Calculated properties

HSE06 run on Ni4LiCu (No. 10) (remark: doubtful) finished: ΔE_mix vs. P-3m1 Ni2Cu and P-3m1 Ni2Li = -85.98 meV atom⁻¹